N12-SX predicts that SrHOI (space group P6_3mc) (-1% biaxial strain in the (0001) plane) has a computed smallest direct gap of 4.664 eV.